Simulation summary

LiF (Fm-3m)
functional: r2SCAN
oxidation limit against Li: 6.34 V
reduction limit against Li: 0.00 V
capacity for Li of the first step of oxidation: 1033 mAh/g
capacity for Li of the first step of reduction: 0 mAh/g